lithium bismuthate (R3c) by r²SCAN => magnetic moment 0.00 μB per atom
trirutile Ta₂VO₆ by r²SCAN => magnetic moment 0.00 μB per atom
Al3 Li2 Ni1 (P3m1) by PBE => magnetic moment 0.00 μB per atom
Au1 Ge1 Zn1 (F4̄3m) by LDA => magnetic moment 0.00 μB per atom
Br2 K1 Rb1 (Fm3̄m) by r²SCAN+rVV10 => magnetic moment 0.00 μB per atom
Ba2 F4 Hg1 Te1 (P3m1) by rev-vdW-DF2 => magnetic moment 0.00 μB per atom
B4 Co4 Lu1 (P4₂/nmc) by r²SCAN => magnetic moment 0.00 μB per atom
ZrPd5 (Cmmm) by r²SCAN => magnetic moment 0.00 μB per atom
C1 Si1 Th3 (Cmcm) by r²SCAN => magnetic moment 0.00 μB per atom
MAX-phase Ti₂GaN by PBEsol => magnetic moment 0.00 μB per atom
Al5 Ca5 H2 Si3 (R3m) by r²SCAN => magnetic moment 0.00 μB per atom
Ag3 Li1 (I4/mmm) by r²SCAN => magnetic moment 0.00 μB per atom